Compound, Symmetry, System, Theory, Ionization energy [eV]
Pb5SSe2Te2 (010), C2/m, d_slab = 4.4 Å, r²SCAN, 4.85
PtSnHfSe6, R3, "two-dimensional (2D) nanosheet, 1 ML", HISS, 6.55